Within HSE06-D3(BJ)//r2SCAN+rVV10, the reaction O-[C3H9Si]* + ZrCp(NMe2)3 → O-Zr(C5H5)(NMe2)2* + [C3H9Si]NMe2 (ZrCp(NMe2)3 = (cyclopentadienyl)tris(dimethylamido)zirconium) at a full inhibitor layer of (dimethylamino)trimethylsilane (bound by SiMe3(NMe2) + H* → SiC3H9* + C2H7N; 2.5 per nm²) on amorphous HfO2 surface with an OH density of 6.7 nm⁻² (surface cell area 1.19 nm²) (remark: not checked against measurements; one patch of a glass that a learned potential made) is found to have a reaction energy (from the separated reactants to the separated products) of -0.01 eV.
Within r2SCAN+rVV10, the reaction Cu(hfac)2 → C10HCuF12O4* + H* (by C-H scission; Cu(hfac)2 = bis(hexafluoroacetylacetonato)copper) on bare (0001) face of ruthenium (surface cell area 1.57 nm²) (remark: not checked against measurements) is found to have a reaction energy (from the separated reactants to the adsorbed products) of -5.33 eV.
The reaction CoCp(CO)2 → C7H4CoO2* + H* (by C-H scission; CoCp(CO)2 = dicarbonyl(cyclopentadienyl)cobalt) on bare Co(0001) (0.84 nm² cell) was studied in RPBE//r2SCAN+rVV10 (remark: not checked against measurements; other bonds change too), where its reaction energy (from the separated reactants to the adsorbed products, with the surface annealed) equals 0.33 eV.
Within optB88-vdW//r2SCAN+rVV10, the reaction RuO4 → RuO3* + O* on W(110), with half a layer of O in threefold hollows (2×1) (1.13 nm² cell) (remark: r2SCAN+rVV10 missed its lab check on barriers; a higher saddle may lie on the way; a lower path may exist; other bonds change too) is found to have a transition-state energy (relative to the separated reactants) of -6.27 eV.
The reaction Si-H* + Ru(PhEt)(Et-chd) → Si-Ru(Et-chd)(PhEt·H)* (Ru(PhEt)(Et-chd) = (1-ethyl-1,4-cyclohexadiene)(ethylbenzene)ruthenium) on (0001)-oriented 4H-SiC whose topmost Si atoms each carry one chemisorbed H (surface cell area 0.98 nm²) was studied in optB88-vdW//r2SCAN+rVV10 (remark: not checked against measurements; on the hexagonally stacked one of this polytype's two terraces), where its reaction energy (from the separated reactants to the adsorbed products) equals 1.48 eV.
Within optB88-vdW//r2SCAN+rVV10, the reaction O-H* + Ru(tmm)(CO)3 → O-Ru(CO)3(tmm·H)* (Ru(tmm)(CO)3 = tricarbonyl(trimethylenemethane)ruthenium) at a full inhibitor layer of butylphosphonic acid (bound by BuPO3H2 + OH* → PC4H10O3* + H2O; 3.4 per nm²), less one molecule per cell, on amorphous MoO3 slab with a surface OH density of 4.1 per nm², modeling the native oxide on molybdenum (surface cell area 1.46 nm²) (remark: not checked against measurements; from a constrained structure, not a true saddle; one patch of a glass that a learned potential made; the reference layer relaxed to a lower form) is found to have a transition-state energy (relative to the separated reactants) of 0.71 eV and a shift of the transition-state energy by the inhibitor (inhibited less uninhibited surface, each at its best site) of 0.71 eV.
The reaction [C4H10O3Si]H* + MoCl5 → [C4H10O3Si]MoCl4* + HCl at a full inhibitor layer of butyltrihydroxysilane (bound by Si(nBu)(OH)3 + NH2* → SiC4H11O3* + NH3; 3.4 per nm²) on a-Si3N4 with 4.3 NH2/nm² and 4.3 NH/nm² (10 Pa gas pressure, 1.16 nm² cell) was studied in transition-state theory on HSE06-D3(BJ)//r2SCAN+rVV10 (remark: not checked against measurements; from a constrained structure, not a true saddle; its edge-sharing tetrahedra may be unusually reactive; its electronic state is in doubt; one patch of a glass that a learned potential made; the slab has a lower form; with estimated vibrations), where its Arrhenius activation energy of the reaction from the adsorbed state (400 °C) equals 0.94 eV and its log10 of the rate constant of the reaction from the adsorbed state in s⁻¹ (400 °C) equals 3.7.
Within rev-vdW-DF2//r2SCAN+rVV10, Mo(CO)6 adsorbed on α-cristobalite SiO2(101) with 4.9 single silanols per nm² (1.63 nm² cell) (remark: not checked against measurements) is found to have a molecular adsorption energy (negative if bound) of -0.43 eV.
Within r2SCAN+rVV10, the reaction [C4H9S]* + HfCl4 → Cl* + [C4H9S]HfCl3 at a full inhibitor layer of butanethiol (bound by BuSH + OH* → C4H9S* + H2O; 5.8 per nm²) on hydroxylated h-La2O3(0001) with 10.0 OH nm⁻² (surface cell area 1.20 nm²) (remark: not checked against measurements; other bonds change too; the slab has a lower form; the surface has many forms, and lower ones may exist) is found to have a reaction energy (from the separated reactants to the adsorbed products) of 1.76 eV and a reaction energy (from the separated reactants to the separated products) of 0.01 eV.
Within transition-state theory on optB88-vdW//r2SCAN+rVV10, the reaction Ru(dmbd)(CO)3 → Ru(dmbd)(CO)2* + CO (Ru(dmbd)(CO)3 = tricarbonyl(2,3-dimethylbutadiene)ruthenium) on (111) face of TiN with a complete fluorine adlayer in the bulk-continuation nitrogen sites (10 Pa gas pressure, 0.93 nm² cell) (remark: r2SCAN+rVV10 missed its lab check on sticking probabilities; a higher saddle may lie on the way; an upper limit; the final products' energy is unknown; the product isn't quite the equation's) is found to have a log10 of the net rate per site in s⁻¹, ignoring competing reactions (150 °C) of -11.8, a log10 of the net rate per site in s⁻¹, ignoring competing reactions (250 °C) of -9.6, a log10 of the net rate per site in s⁻¹, ignoring competing reactions (350 °C) of -8.1 and a log10 of the net rate per site in s⁻¹, ignoring competing reactions (450 °C) of -6.9.
Tricarbonyl(trimethylenemethane)ruthenium adsorbed on a full inhibitor layer of 1,2,4-triazole (bound by triazole → C2H2N3* + ½ H2; 5.4 per nm²), less one molecule per cell, on bare (111) face of copper (10 Pa gas pressure, 1.48 nm² cell) was studied in transition-state theory on optB88-vdW//r2SCAN+rVV10 (remark: not checked against measurements; the inhibitors move aside, over an unknown barrier; with estimated vibrations), where its log10 of the equilibrium fractional coverage by the intact molecule, ignoring reactions (250 °C) equals -7.6.
The reaction [O]* + MoF6 → F* + [O]MoF5* at a full inhibitor layer of acetic acid (bound by AcOH → C2H3O* + O* + ½ H2; 3.9 per nm²) on bare (110) face of molybdenum (10 Pa gas pressure, 1.54 nm² cell) was studied in transition-state theory on r2SCAN+rVV10 (remark: not checked against measurements; the adsorbed precursor is ionized, so this holds only at about one per cell; with estimated vibrations), where its log10 of the forward rate per site in s⁻¹, ignoring the reverse reaction (400 °C) equals 4.1.
The reaction Ru(acac)2(CO)2 → Ru(acac)2(CO)* + CO (Ru(acac)2(CO)2 = bis(acetylacetonato)dicarbonylruthenium) on hydroxylated monoclinic ZrO2(-111) with 4.5 bridging OH nm⁻² (10 Pa gas pressure, 1.33 nm² cell) was studied in transition-state theory on HSE06-D3(BJ)//r2SCAN+rVV10 (remark: r2SCAN+rVV10 missed its lab check on sticking probabilities; crowded by its periodic images; includes a rearrangement of the surface; the adsorbed molecule has a nearly broken bond; with estimated vibrations), where its log10 of the net rate per site in s⁻¹, ignoring competing reactions (150 °C) equals -17.6, its log10 of the net rate per site in s⁻¹, ignoring competing reactions (250 °C) equals -11.5, its log10 of the net rate per site in s⁻¹, ignoring competing reactions (350 °C) equals -7.5 and its log10 of the net rate per site in s⁻¹, ignoring competing reactions (450 °C) equals -6.3.
The reaction Cl* + Si3H8 → H* + SiH(SiH3)2Cl on Cl-capped silicon (100)-(2×1) surface, one Cl on each atom of the dimers (surface cell area 1.18 nm²) was studied in optB88-vdW//r2SCAN+rVV10 (remark: not checked against measurements), where its reaction energy (from the separated reactants to the adsorbed products) equals -0.52 eV, its reaction energy (from the separated reactants to the separated products) equals 0.05 eV and its desorption energy of the gaseous product equals 0.56 eV.
MoCl5 adsorbed on a full inhibitor layer of 3-hexyne (bound by hexyne → C6H10*; 0.6 per nm²) on Ru(0001) surface covered by disordered RuO2 with 3.8 OH/nm² (Ru native-oxide model) (surface cell area 1.57 nm²) was studied in r2SCAN+rVV10 (remark: its electronic state is in doubt; one patch of a glass that a learned potential made), where its shortest distance from the molecule's Cl to the surface's Ru equals 2.30 Å, its shortest distance from the molecule's Mo to the surface's O equals 1.89 Å, its height of the precursor's Mo above the undisturbed layer's top heavy atom equals -1.3 Å and its net Bader charge of the adsorbed molecule equals -0.32 e.